r²SCAN run on HfSiS (P4/nmm) finished: mass density = 7.94 g/cm3, decomposition energy ΔEd (compound minus competing phases) = -74 meV per atom, cohesion energy = 5.92 eV atom⁻¹, electronic density of states at the Fermi level N(EF) = 0.12 per eV per atom